Simulation summary

compound & symmetry & system & method & result \\
\hline
Co$_{11}$HfY & No. 44 & - & PBEsol & longest distance from Y to its first shell of neighbours 3.215 Å \\
Ga$_{2}$InYN$_{4}$ & No. 47 & at 5 GPa & PBEsol & longest distance from Y to its first shell of neighbours 2.276 Å; change in volume -2.579 % \\
CuFeY & No. 74 & -1% biaxial strain in the (001) plane & PBE & longest distance from Y to its first shell of neighbours 3.182 Å; strain normal to the (001) plane 1.057 % \\
AlY$_{2}$BN$_{4}$ & No. 8 & at 7.5 GPa & r2SCAN & longest distance from Y to its first shell of neighbours 2.805 Å; change in volume -6.447 % \\
AlSc$_{2}$YN$_{4}$ & No. 12 & -2% biaxial strain in the (100) plane & PBE & longest distance from Y to its first shell of neighbours 2.322 Å; strain normal to the (100) plane 0.934 % \\
AlSc$_{3}$YN$_{5}$ & No. 44 & +1.2% biaxial strain in the (010) plane & r2SCAN & longest distance from Y to its first shell of neighbours 2.409 Å; strain normal to the (010) plane -0.738 % \\
In$_{2}$ScYN$_{4}$ & No. 10 & +0.5% uniaxial strain along [100] & PBEsol & longest distance from Y to its first shell of neighbours 2.348 Å; mean transverse strain -0.130 % \\
AlScYN$_{3}$ & No. 44 & -1.2% uniaxial strain along [001] & PBEsol & longest distance from Y to its first shell of neighbours 2.344 Å; mean transverse strain 0.266 % \\
InSc$_{4}$YN$_{6}$ & No. 12 & +1.6% biaxial strain in the (001) plane & r2SCAN & longest distance from Y to its first shell of neighbours 2.398 Å; strain normal to the (001) plane -0.737 % \\
Al$_{2}$Ga$_{4}$InYN$_{8}$ & No. 6 & -2.4% uniaxial strain along [100] & PBEsol & longest distance from Y to its first shell of neighbours 2.224 Å; mean transverse strain 0.716 % \\
Nb$_{2}$ScYO$_{8}$ & No. 1 & -1.5% uniaxial strain along [010] & PBE & longest distance from Y to its first shell of neighbours 2.383 Å; mean transverse strain 0.394 % \\
YSc4N5 & C2/m & -1.5% biaxial strain in the (010) plane & PBE & longest distance from Y to its first shell of neighbours 2.352 Å; strain normal to the (010) plane 0.733 % \\